Simulation summary

aqueous conversion of [Pb(C3H4N2)(OH)(H2O)2]⁺ (seesaw, singlet, ligand bound by 1 ring N, protonated at ring N) to [Pb(C3H4N2)(OH)]⁺ (bent, singlet, ligand bound by 1 ring N, protonated at ring N), balanced by liquid water; ligand, in any protonation state: imidazole
functional: PBE0-D3(BJ)/SMD//B3LYP-D4 with no outer waters
remark: not checked against measurements
standard Gibbs energy change at 25 °C: 2.6 kJ/mol

aqueous conversion of [Hf(C6H5O2)(OH)(H2O)5]²⁺ (dodecahedral, singlet, ligand bound by 1 phenolic O and 1 phenolic OH, protonated at coordinated phenolic O) to [Hf(C6H4O2)(H2O)5]²⁺ (capped trigonal prismatic, singlet, ligand bound by 2 phenolic O), balanced by liquid water; ligand, in any protonation state: catecholate
functional: LC-ωPBE-D3(BJ)/SMD//B3LYP-D4 with no outer waters
remark: not checked against measurements
standard Gibbs energy change at 25 °C: -13.2 kJ/mol

aqueous conversion of [Ca(C2H3O2)(H2O)6]⁺ (dodecahedral, singlet, ligand bound by 2 carboxyl O) to [Ca(C2H3O2)(H2O)7]⁺ (square antiprismatic, singlet, ligand bound by 1 carboxyl O), balanced by liquid water; ligand, in any protonation state: acetate
functional: ωB97M-V/SMD//B3LYP-D4 with no outer waters
remark: not checked against measurements
standard Gibbs energy change at 25 °C: 7.1 kJ/mol

aqueous conversion of [Pb(C2H3O2)(H2O)3]⁺ (roughly square pyramidal, singlet, ligand bound by 2 carboxyl O) to [Pb(C2H3O2)(H2O)4]⁺ (square pyramidal, singlet, ligand bound by 1 carboxyl O), balanced by liquid water; ligand, in any protonation state: acetate
functional: ωB97M-V/SMD//B3LYP-D4 with no outer waters
remark: not checked against measurements
standard Gibbs energy change at 25 °C: 15.4 kJ/mol

aqueous conversion of [Hf(O2)(OH)3(H2O)2]⁻ (distorted pentagonal bipyramidal, singlet, ligand bound by 2 O) to [Hf(HO2)(OH)4(H2O)]⁻ (octahedral, singlet, ligand bound by 1 O, protonated at O), balanced by liquid water; ligand, in any protonation state: peroxide
functional: PBE0-D3(BJ)/SMD//B3LYP-D4 with no outer waters
remark: not checked against measurements
standard Gibbs energy change at 25 °C: 3.8 kJ/mol

aqueous conversion of [Ti(C4H3O5)(OH)(H2O)2] (octahedral, singlet, ligand bound by 1 alcohol O and 2 carboxyl O) to [Ti(C4H5O5)(OH)3] (octahedral, singlet, ligand bound by 1 alcohol OH and 2 carboxyl O, protonated at carboxyl O and coordinated alcohol O), balanced by liquid water; ligand, in any protonation state: L-malate
functional: ωB97M-V/SMD//B3LYP-D4 with 12 explicit outer waters and a learned potential's vibrations
remark: not checked against measurements; unsure by about 10 kJ/mol
standard Gibbs energy change at 25 °C: 11.0 kJ/mol

aqueous conversion of [RuF2(H2O)4]²⁺ (octahedral, triplet) to [RuF2(H2O)4]²⁺ (octahedral, singlet)
functional: PBE0-D3(BJ)/SMD//B3LYP-D4 with no outer waters
remark: not checked against measurements
standard Gibbs energy change at 25 °C: 104.4 kJ/mol

the aqueous conversion of [MoO2F2(H2O)2] (distorted octahedral, singlet) to [MoO2F2(H2O)] (trigonal bipyramidal, singlet), balanced by liquid water
functional: ωB97M-V/SMD//B3LYP-D4 with no outer waters
remark: not checked against measurements
standard Gibbs energy change at 25 °C: 14.9 kJ/mol

aqueous conversion of [Ta(C2H3O2)(OH)4(H2O)] (octahedral, singlet, ligand bound by 1 carboxyl O) to [TaO(C2H3O2)(OH)2(H2O)] (octahedral, singlet, ligand bound by 2 carboxyl O), balanced by liquid water; ligand, in any protonation state: acetate
functional: r²SCAN-D4/SMD//B3LYP-D4 with no outer waters
remark: not checked against measurements
standard Gibbs energy change at 25 °C: 23.3 kJ/mol

aqueous conversion of [B(H2PO4)(OH)2] (trigonal planar, singlet, ligand bound by 1 phosphoryl O, protonated at phosphoryl O ×2) to [B(H2PO4)(OH)2(H2O)] (tetrahedral, singlet, ligand bound by 1 phosphoryl O, protonated at phosphoryl O ×2), balanced by liquid water; ligand, in any protonation state: phosphate
functional: ωB97M-V/SMD//B3LYP-D4 with no outer waters
remark: not checked against measurements
standard Gibbs energy change at 25 °C: 24.2 kJ/mol

aqueous conversion of [WO3F(OH)]²⁻ (distorted trigonal bipyramidal, singlet) to [WO2F(OH)3]²⁻ (octahedral, singlet), balanced by liquid water
functional: LC-ωPBE-D3(BJ)/SMD//B3LYP-D4 with no outer waters
remark: not checked against measurements
standard Gibbs energy change at 25 °C: 15.3 kJ/mol

the aqueous conversion of [MoOCl2(H2O)3] (distorted octahedral, singlet) to [MoOCl2(H2O)2] (trigonal bipyramidal, singlet), balanced by liquid water
functional: LC-ωPBE-D3(BJ)/SMD//B3LYP-D4 with no outer waters
remark: not checked against measurements
standard Gibbs energy change at 25 °C: 4.6 kJ/mol

aqueous conversion of [CaF(OH)(H2O)6] (distorted square antiprismatic, singlet) to [CaF(OH)(H2O)4] (octahedral, singlet), balanced by liquid water
functional: r²SCAN-D4/SMD//B3LYP-D4 with no outer waters
remark: not checked against measurements
standard Gibbs energy change at 25 °C: -0.8 kJ/mol

aqueous conversion of [Co(OH)4(H2O)2]⁻ (octahedral, singlet) to [Co(OH)4(H2O)]⁻ (trigonal bipyramidal, quintet), balanced by liquid water
functional: PBE0-D3(BJ)/SMD//B3LYP-D4 with no outer waters
remark: not checked against measurements
standard Gibbs energy change at 25 °C: -67.5 kJ/mol

aqueous conversion of [Sc(C3H2O4)(H2O)4]⁺ (octahedral, singlet, ligand bound by 2 carboxyl O) to [Sc(C3H2O4)(H2O)5]⁺ (capped trigonal prismatic, singlet, ligand bound by 2 carboxyl O), balanced by liquid water; ligand, in any protonation state: malonate
functional: ωB97M-V/SMD//B3LYP-D4 with no outer waters
remark: not checked against measurements
standard Gibbs energy change at 25 °C: 6.6 kJ/mol

aqueous conversion of [Si(C2O4)2(H2O)2] (octahedral, singlet, ligand bound by 4 carboxyl O) to [Si(C2HO4)(C2O4)(OH)(H2O)2] (octahedral, singlet, ligand bound by 3 carboxyl O, protonated at carboxyl O), balanced by liquid water; ligand, in any protonation state: oxalate
functional: PBE0-D3(BJ)/SMD//B3LYP-D4 with no outer waters
remark: not checked against measurements
standard Gibbs energy change at 25 °C: 24.3 kJ/mol

aqueous conversion of [Sc(OH)4(H2O)2]⁻ (distorted octahedral, singlet) to [Sc(OH)4]⁻ (tetrahedral, singlet), balanced by liquid water
functional: LC-ωPBE-D3(BJ)/SMD//B3LYP-D4 with no outer waters
remark: not checked against measurements
standard Gibbs energy change at 25 °C: -25.1 kJ/mol

aqueous conversion of [Ca(NH3)(H2O)7]²⁺ (square antiprismatic, singlet) to [Ca(NH3)(H2O)5]²⁺ (octahedral, singlet), balanced by liquid water
functional: LC-ωPBE-D3(BJ)/SMD//B3LYP-D4 with no outer waters
remark: not checked against measurements
standard Gibbs energy change at 25 °C: -2.3 kJ/mol

aqueous conversion of [Ni(C6H5O2)(H2O)4]⁺ (octahedral, triplet, ligand bound by 1 phenolic O and 1 phenolic OH, protonated at coordinated phenolic O) to [Ni(C6H5O2)(H2O)5]⁺ (octahedral, triplet, ligand bound by 1 phenolic O, protonated at phenolic O), balanced by liquid water; ligand, in any protonation state: catecholate
functional: LC-ωPBE-D3(BJ)/SMD//B3LYP-D4 with no outer waters
remark: not checked against measurements
standard Gibbs energy change at 25 °C: 21.1 kJ/mol

aqueous conversion of [Pb(NH3)(H2O)5]²⁺ (distorted pentagonal pyramidal, singlet) to [Pb(NH3)(H2O)4]²⁺ (square pyramidal, singlet), balanced by liquid water
functional: LC-ωPBE-D3(BJ)/SMD//B3LYP-D4 with no outer waters
remark: not checked against measurements
standard Gibbs energy change at 25 °C: -7.6 kJ/mol

aqueous conversion of [Cu(C2O4)(H2O)4] (octahedral, doublet, ligand bound by 2 carboxyl O) to [Cu(C2O4)(H2O)3] (square pyramidal, doublet, ligand bound by 2 carboxyl O), balanced by liquid water; ligand, in any protonation state: oxalate
functional: ωB97M-V/SMD//B3LYP-D4 with no outer waters
remark: not checked against measurements
standard Gibbs energy change at 25 °C: -3.3 kJ/mol

aqueous conversion of [Sb(SO4)(OH)(H2O)3] (square pyramidal, singlet, ligand bound by 1 sulfuryl O) to [Sb(HSO4)(OH)2(H2O)2] (square pyramidal, singlet, ligand bound by 1 sulfuryl O, protonated at sulfuryl O), balanced by liquid water; ligand, in any protonation state: sulfate
functional: ωB97M-V/SMD//B3LYP-D4 with 12 explicit outer waters and a learned potential's vibrations
remark: not checked against measurements; unsure by about 10 kJ/mol
standard Gibbs energy change at 25 °C: 35.0 kJ/mol

the aqueous conversion of [Cu(C5H7O2)(H2O)] (distorted T-shaped, singlet, ligand bound by 2 carbonyl O) to [Cu(C5H7O2)(H2O)2] (tetrahedral, singlet, ligand bound by 2 carbonyl O), balanced by liquid water; ligand, in any protonation state: acetylacetonate
functional: r²SCAN-D4/SMD//B3LYP-D4 with no outer waters
remark: not checked against measurements
standard Gibbs energy change at 25 °C: 11.0 kJ/mol

aqueous conversion of [Ni(C2H4NO2)2(H2O)2] (octahedral, triplet, ligand bound by 2 amine N and 2 carboxyl O) to [Ni(C2H4NO2)2] (square planar, singlet, ligand bound by 2 amine N and 2 carboxyl O), balanced by liquid water; ligand, in any protonation state: glycinate
functional: ωB97M-V/SMD//B3LYP-D4 with no outer waters
remark: not checked against measurements
standard Gibbs energy change at 25 °C: 46.3 kJ/mol